First-principles data

Within r²SCAN molecular dynamics, a recoil event initiated on the tellurium sublattice of diantimony tritelluride (tetradymite structure, bonded to 3 Sb, 140-atom cell at 0 K, at r2SCAN+rVV10's lattice) (remark: not checked against measurements) is found to have a mean threshold displacement energy for any lasting damage, over 6 random directions of 15.1 eV, a mean threshold displacement energy for a Frenkel pair, not necessarily of the struck atom, over 6 random directions of 15.9 eV and a minimum E_d for Frenkel-pair formation over 12 recoil directions, any atom displaced of 7.93 eV.